Computed values

Q: What does DFT (r2SCAN) give for ordered Mg0.75Hg0.25S [P-43m, cubic]?
A: The lattice constant a is 5.719 Å, the density is 3.566 g/cm³, the mean distance to the nearest neighbour is 2.462 Å, the shortest distance from Hg to its first shell of neighbours is 2.568 Å and the longest distance from Hg to its first shell of neighbours is 2.568 Å.